Calculated properties

Compound & System & Theory & Remark & Result \\
\hline
unsupported ultrathin film of rutile-phase TiO$_{2}$ (P42/mnm) consisting of 6 cation planes parallel to (101) & under -2% biaxial strain, clean surfaces & PBEsol on r²SCAN+rVV10 geometries & not checked against measurements & surface energy (mean of both faces, relative to the equally strained crystal) 1.1 J/m2; magnitude of the difference between its faces' vacuum levels 0.00 eV \\
Pca2_1 HfO$_{2}$ (010) slab in vacuum (6 cation layers) & polar axis along c, 1 NH$_{3}$ adsorbed on each surface per 26 Å² cell & HSE06 on r²SCAN+rVV10 geometries & not checked against measurements & surface energy (mean of both faces, relative to the crystal and free NH3 at 0 K) 1.1 J/m2; energy relative to the bulk monoclinic (P21/c) phase and free NH3 at 0 K 381.2 meV per cation; energy of the crystal that it was cut from relative to the bulk monoclinic (P21/c) phase 72.4 meV per cation; energy change from the bare film (per NH3 taken up, negative if favorable) -1.315 eV \\